According to HSE06, rock-salt zirconium nitride (uniaxial [001] strain of +1.2%) has a D(E) averaged from about 0.2 eV below to about 0.2 eV above E_F of 0.281 states/eV per atom, an average Fermi velocity of 11.84 10⁵ m/s, a total energy per atom referenced to zero strain of 2.999 meV atom⁻¹ and a uniaxial tensile stress (negative in compression) of 6.393 GPa. According to r2SCAN, Ca2Pt3Zn in R-3m has a D(E) averaged from about 0.2 eV below to about 0.2 eV above E_F of 0.297 states/eV per atom, a direction-averaged Drude plasma frequency of 3.939 eV, a basal-plane Drude plasma energy ħω_p of 3.578 eV, an intraband plasma frequency ω_p (E ∥ c) of 4.578 eV, a ρ × λ (directional average) of 20.62 10⁻¹⁶ Ω m² and a resistivity–mean free path product in the basal plane of 23.51 10⁻¹⁶ Ω m². According to HISS, MgTaGe in P4/nmm has a D(E) averaged from about 0.2 eV below to about 0.2 eV above E_F of 0.300 states/eV per atom. According to r2SCAN, YCo₃B₂ in P6/mmm (at 5 gigapascals) has a D(E) averaged from about 0.2 eV below to about 0.2 eV above E_F of 0.504 states/eV per atom. According to PBEsol, La2AuGe in Fm-3m has a D(E) averaged from about 0.2 eV below to about 0.2 eV above E_F of 1.189 states/eV per atom, an average Fermi velocity of 2.493 10⁵ m/s, a Hill shear modulus of 13.41 GPa, a Hill Young's modulus E_H of 37.81 GPa, an elastic tensor component C11 of 85.37 GPa and an elastic tensor component C12 of 61.60 GPa. At the HSE06 level, CaNiSi₂ in R3m shows a D(E) averaged from about 0.2 eV below to about 0.2 eV above E_F of 0.223 states/eV per atom and an average Fermi velocity of 6.731 10⁵ m/s. At the r2SCAN level, AgCuAl in P-3m1 shows a D(E) averaged from about 0.2 eV below to about 0.2 eV above E_F of 0.213 states/eV per atom, a direction-averaged Drude plasma frequency of 7.872 eV, a basal-plane Drude plasma energy ħω_p of 8.193 eV, an intraband plasma frequency ω_p (E ∥ c) of 7.187 eV, a ρ × λ (directional average) of 10.23 10⁻¹⁶ Ω m² and a resistivity–mean free path product in the basal plane of 9.450 10⁻¹⁶ Ω m². At the rVV10 level, Cd2Sn2S3Te in Amm2 shows a D(E) averaged from about 0.2 eV below to about 0.2 eV above E_F of 0.229 states/eV per atom.